Task: estimate the r2SCAN+rVV10 result for a freestanding HfO2 membrane with (001) faces and 6 cation layers, derived from the polar oIII polymorph (Pca2_1) (polar axis c, with 1 H2O taken up on each face per 26 Å² cell, faces named by its polarization as cut) (remark: not checked against measurements; the film left that phase as it relaxed, and what it became depends on the search).
Answer: average M–(μ_2-OH) bond length at the P+ surface 2.08 Å and average QTAIM charge of OH with 2 cation neighbors at the surface with positive polarization charge -0.65 e

Task: estimate the rev-vdW-DF2//r2SCAN+rVV10 result for the etch step *CuCl + *Cl → CuCl2(g) (the Cu is an adatom, and takes Cl from the terrace) on Cu(100) with 3.9 Cl per nm² on its terrace (1.01 nm² cell) (remark: not checked against measurements; its electronic state is in doubt; the open-shell product is less sure).
Answer: overall reaction energy to the desorbed products 3.16 eV and E_des of the gaseous product 3.29 eV

Q: What does DFT-r2SCAN give for a Zn atom (bonded to 4 O; 3.99 Å from the defect) at interstitial H (charge -1; as H on metal; nearest metals Zn at 1.6 Å, Zn at 1.9 Å, Zn at 2.6 Å, Zn at 2.8 Å and Zn at 2.9 Å) in amorphous oxide with a metal composition of In:Ga:Zn = 1:1:4 (remark: such values missed their lab check; a learned potential made the glass; usually not the lowest form at this charge; includes a lasting rearrangement of the glass)?
A: The ⁶⁷Zn quadrupole coupling constant (C_Q) is -19.4 MHz and the electric field gradient asymmetry parameter is 0.74.

Task: estimate the DFT-r2SCAN result for an O atom (bonded to 1 In and 2 Ga; 2.70 Å from the defect) at an O vacancy holding two H (charge +2; as one H on metal and a hydroxyl; the missing O was bonded to 1 In, 2 Ga and 1 Zn; nearest metals Zn at 1.8 Å, In at 2.0 Å, Ga at 2.4 Å, Ga at 2.8 Å and Ga at 3.2 Å) in amorphous oxide with a metal composition of In:Ga:Zn = 1:2:1 (remark: such values missed their lab check; a learned potential made the glass; includes a lasting rearrangement of the glass).
Answer: C_Q(¹⁷O) 5.40 MHz and electric field gradient asymmetry parameter 0.32

Task: estimate the DFT-PBEsol result for the band of the Al-N stretch of NH2 bonded to Al and Hf (one mode per cell) at the reacting site after the step N-H* + HfCl4 → N-HfCl3* + HCl on AlN(10-10), with one NH2 on each top Al and one H on each top N (0.9 nm² cell) (remark: the product may have lower forms).
Answer: mean internuclear distance r of the bonds taking part in the stretch 1.915 Å

Q: What does DFT-r2SCAN give for an O atom (bonded to 4 In; 3.14 Å from the defect) at an O vacancy (charge 0; the missing O was bonded to 3 In and 1 Zn; nearest metals In at 1.7 Å, In at 1.9 Å, Zn at 2.2 Å, In at 2.7 Å and In at 3.5 Å) in amorphous oxide with a metal composition of In:Ga:Zn = 5:1:3 (remark: such values missed their lab check; a learned potential made the glass)?
A: The C_Q(¹⁷O) is 1.24 MHz and the electric field gradient asymmetry parameter is 0.59.

Task: estimate the HSE06+D3(BJ)//r2SCAN+rVV10 result for a 2-atom Ir cluster on monolayer WSe2 (lowest form found, unreacted with the surface) (remark: the same calculation in r2SCAN+rVV10 missed its lab check; rests on an intact structure that is metastable against reacting with the surface; its magnetic state differs between methods).
Answer: per-atom dissociation energy of the supported cluster into isolated adatoms 0.47 eV, dissociation energy for loss of one atom as an isolated adatom 0.94 eV and cluster binding energy per atom with respect to atoms in vacuum (> 0 if bound) 3.02 eV

Task: estimate the CCSD(T)//PBE0-D3(BJ) result for the gas-phase reaction TeH(NEt2) → TeH(NHEt) + C2H4 (remark: not checked against measurements).
Answer: ΔH‡_298K for a single step 258.0 kJ/mol

Task: estimate the r2SCAN+rVV10 result for wz-Al0.67Sc0.33N alloyed with As at an anion fraction of 4.17% (stress-free, one quasi-random Al32Sc16N46As2 cell).
Answer: mean in-plane Born effective charge of Al (plane normal to c) 2.66 e, mean BEC of Al along c 2.70 e, mean in-plane Born effective charge of Sc (plane normal to c) 3.01 e, mean BEC of Sc along c 3.39 e, mean in-plane Born effective charge of N (plane normal to c) -2.82 e and mean BEC of N along c -2.93 e

Q: What does r2SCAN ΔSCF on HSE06 geometries give for a Si atom (bonded to 3 O at 1.62 to 1.65 Å; 1.4 Å from the defect's centre; 4.6 Å into the amorphous SiO2 from the interface at the C face (000-1) of 4H-SiC) at an O vacancy (charge 0; 3.8 Å into the amorphous SiO2 from the interface at the C face (000-1) of 4H-SiC) in a stack of SiO2 on polar 4H-SiC surfaces (remark: atoms' shifts narrowly missed their lab check; one small model of the interface; the frozen core made Si's shifts 12% too large in test molecules)?
A: The E_B(Si 2p, with defect) − E_B(Si 2p, same atom without defect) is -0.80 eV.

Task: estimate the PBE0-D3(BJ)//ωB97X-D3(BJ) result for dissociative ionization of gas-phase SiF2ClBr by electron impact to give SiF2Cl⁺ + Br + 2e⁻ (remark: not checked against measurements).
Answer: thermochemical threshold E_th(0 K) 12.73 eV

Q: What does r2SCAN+rVV10 give for wurtzite-type AlN with gallium substituted on 12.5% and gadolinium on 12.5% of the cation sites (stress-free, one quasi-random Al36Ga6Gd6N48 cell)?
A: The average Bader charge of Al is 2.49 e, the average Bader charge of Gd is 1.85 e, the average Bader charge of Ga is 1.63 e and the average Bader charge of N is -2.30 e.

Task: estimate the DFT-HSE06 result for Zr_i in m-zirconia (charge -1, spin 1/2, about C1 symmetry, nucleus: O with 4 Zr at 2.10 to 2.30 Å, 2.21 Å from the atom with the most spin).
Answer: Fermi contact hyperfine coupling a_iso of ¹⁷O -11.4 MHz, A_dip(¹⁷O) (A∥ = A_iso + 2A_dip) -3.70 MHz, eQV_zz/h at the ¹⁷O nucleus -0.95 MHz, asymmetry parameter η 0.14, atomic spin population (Voronoi partitioning) 0.051 electrons and N_s↑ − N_s↓ in the atom's PAW sphere 0.001 electrons

Q: What does r2SCAN+rVV10 give for one Li atom on defect-free freestanding single-layer 1H-MoS2 (at the transition state for passing through)?
A: The energy required to deform the sheet is 2.78 eV.

Task: estimate the DFT-PBEsol result for tetragonal (P42/nmc) Hf0.5Zr0.5O2 with Sc on 6.25% of the cation sites, compensating vacancies on 1.56% of the O sites and uncompensated vacancies on 3.12% of the O sites (stress-free, one quasi-random Hf15Zr15Sc2O61 cell) (remark: the same calculation in r2SCAN+rVV10 missed its lab check; the tetragonal cell is distorted, and is tetragonal only on average).
Answer: mean static dielectric constant at fixed strain 42.6, smallest principal component of the clamped static dielectric tensor 21.1, intermediate principal static κ at fixed strain 50.2 and largest eigenvalue of the static dielectric tensor at fixed strain 56.5

Q: What does scalar-relativistic MP2 give for an isolated neutral Ca–Os atom pair (lowest electronic state found, relative to the separate atoms) (remark: not checked against measurements; lacks spin-orbit coupling, which matters here)?
A: The interatomic potential at 1 Å is 136.4 eV, the interatomic potential at 1.1 Å is 83.98 eV, the interatomic potential at 1.2 Å is 51.62 eV, the interatomic potential at 1.3 Å is 31.12 eV, the interatomic potential at 1.8 Å is 1.485 eV and the interatomic potential at 2.2 Å is -0.275 eV.

Q: What does r2SCAN with HSE06 band edges give for Fe on Ba's site in tetragonal BaTiO3 (P4mm) (in the growth that favours it most, with chemical potentials relative to the elements of 0 eV for Fe and -3.99 eV for Ba) (remark: the perfect host is probably unstable at 0 K; not checked against measurements)?
A: The defect formation energy ΔH_D,q (q = +2, E_F = E_V) is -2.04 eV, the defect formation energy ΔH_D,q (q = +1, E_F = E_V) is -0.98 eV, the defect formation energy ΔH_D,q (q = 0, E_F = E_V) is 1.23 eV and the defect formation energy at mid-gap is 0.68 eV.

Task: estimate the DFT-HSE06 result for Al on As's site in monoclinic As2Se3 (P21/c) (on the 4e site with 3 Se neighbours at a mean 2.42 Å) (remark: a further charge may be stable; a charge may not be stable).
Answer: most positive stable charge state 0.00 e

Q: What does r2SCAN+rVV10//rev-vdW-DF2 give for C2H5* dissociation into CH3* + CH2* on the silicon-terminated (210) surface of TiSi (b < c < a setting) (remark: not checked against measurements)?
A: The ΔE_rxn (species adsorbed separately) is -0.04 eV.

Q: What does RPBE on rescaled rev-vdW-DF2 geometries give for Ni-terminated δ-Ni2Si(100) with Hf substituted for one Si atom 3.1 Å below the surface (axes b < a < c) (remark: the same calculation in rev-vdW-DF2 missed its lab check on pure metals; the clean slab may be magnetic; metastable, as a structure with a displaced host atom lies lower)?
A: The substitution energy E_sub (Hf on the Si site, elemental solid reference states) is 0.94 eV.

Task: estimate the rev-vdW-DF2 result for CH3CCH3 on the Si-terminated (111) surface of C54-phase TiSi2.
Answer: shortest C-Si distance (adsorbate C, surface Si) 1.86 Å, shortest C-Ti distance (adsorbate C, surface Ti) 2.30 Å, maximum C-H bond length within the adsorbate 1.11 Å and intra-adsorbate C–C bond length 1.53 Å

Task: estimate the scalar-relativistic LDA result for a single gas-phase pair of neutral Sb atoms (lowest electronic state found, relative to the separate atoms) (remark: not checked against measurements).
Answer: interatomic potential at 0.8 Å 737.2 eV, interatomic potential at 0.9 Å 469.4 eV, interatomic potential at 1 Å 296.6 eV, interatomic potential at 1.1 Å 188.5 eV, interatomic potential at 1.2 Å 121.1 eV and interatomic potential at 1.3 Å 78.72 eV

Q: What does r2SCAN+rVV10 give for an orthorhombic (Pca2_1) Hf0.5Zr0.5O2(001) ferroelectric capacitor with Mo(110) electrodes at zero bias (8 cation planes thick, ordered alloy, bcc Mo strained to fit the film, abrupt single-domain model, polarization counted from cubic fluorite, with 1/2 O removed and 1/2 F added for each outermost cation at its top interface, polarized away from the top interface, at the interface that the polarization points toward) (remark: not checked against measurements; the film reconstructed here)?
A: The height of the first electrode layer above the film's outermost cations is 2.57 Å, the Δz_buckling (first electrode layer) is 0.32 Å, the net charge of the nearer electrode half by Bader partitioning, normalised to interface area is 0.38 e/nm², the average net charge on the film's outermost oxygen atoms from Bader analysis is -1.26 e and the maximum vertical offset Δz of the film's O from its outermost cations (positive toward the electrode) is 1.09 Å.

Q: What does PBEsol on HSE06 geometries give for Y on Si's site in β-Si3N4 (P63/m) (charge +1, spin 1, about Cs symmetry)?
A: The total spin population on the N atoms is 1.96 electrons, the total spin population on the Si atoms is 0.04 electrons and the total spin population on the Y atoms is 0.00 electrons.

Q: What does optB88-vdW//rev-vdW-DF2 give for CCHCHCC(CHC)CHO* → CCHCCHO* + CCHCHC* on Ru(10-15) (remark: the same calculation in rev-vdW-DF2 missed its lab check)?
A: The activation barrier relative to the adsorbed reactant is 0.62 eV.

Task: estimate the TASK result for V_O + H near the interface of a-SiO2 on a-InGaZnO4 (model 2) (2.1 Å into the amorphous InGaZnO4 from interface 2) (remark: one site in one model; shallow levels aren't counted; the passivant doesn't stay bonded at the defect; its depth differs with its charge).
Answer: stable charge state q at E_F = E_V (amorphous InGaZnO4) 3 e and stable charge state at the CBM of amorphous InGaZnO4 1 e

Task: estimate the HSE06 on r2SCAN geometries result for an O atom (bonded to 3 In and 1 Zn at 1.99 to 2.36 Å) in amorphous InGaZnO4 quenched at 3 K/ps (defect-free, quenched sample 3) (remark: such values missed their lab check; a learned potential made the glass).
Answer: C_Q(¹⁷O) 3.35 MHz

Q: What does HSE06 on r2SCAN geometries give for a Ga atom (neighbours O at 1.80, 1.82 and 1.84 Å; nearest metal Zn at 2.77 Å; 1.89 Å from the defect) with the most spin in its sphere at an O vacancy (charge +1; the missing O was bonded to 2 Ga and 2 Zn; nearest metals Ga at 1.9 Å, Zn at 1.9 Å, Zn at 2.5 Å, Zn at 3.0 Å and Ga at 3.1 Å) in amorphous Ga-Zn-O with Ga:Zn = 1:1 (remark: a learned potential made the glass; this form is never the stable one in HSE06)?
A: The N_s↑ − N_s↓ in the atom's PAW sphere is 0.052 electrons, the p spin population ρ_p inside the atom's PAW sphere is 0.066 electrons and the n_d↑ − n_d↓ in the atom's PAW sphere is 0.018 electrons.

Task: estimate the r2SCAN+rVV10 result for a free-standing (0001) film of 4 cation layers cut from hexagonal (P-3m1) La2O3 (indexed on a 3.9 × 3.9 × 6.1 Å cell, at +2% biaxial strain, bare) (remark: not checked against measurements; the k-mesh can miss a band edge).
Answer: χ (bulk CBM, two-surface average) 1.17 eV

Q: What does ωB97M-V//ωB97X-D3(BJ) give for the gas-phase dissociation TiEt⁺ (rearranged) → Ti + C2H5⁺ (remark: not checked against measurements; a ground state's spin is unsure)?
A: The D(0 K) is 3.94 eV.

Q: What does PBEsol + Boltzmann transport with a constant mean free path give for lithium nickel phosphide (Li2Ni12P7) (P-6) (r2SCAN structure) (remark: not checked against measurements)?
A: The orbital MR (B ⊥ I, Bλ = 100 T nm, three-axis average) is 2.3 %, the orbital MR (B ⊥ I, Bλ = 1000 T nm, three-axis average) is 67 %, the orbital LMR at B × MFP = 100 T nm (mean of three axes) is 1.1 % and the orbital LMR at B × MFP = 1000 T nm (mean of three axes) is 24 %.

Q: What does r2SCAN+rVV10 give for polar orthorhombic HfO2 (space group 29) with a cation-site Ti fraction of 6.25% (clamped to the polar phase's (001) plane at -3% biaxial strain, in its own lowest orientation, one quasi-random Hf30Ti2O64 cell) (remark: not checked against measurements)?
A: The ΔE vs. polar Pca21 film is -64.3 meV per formula unit.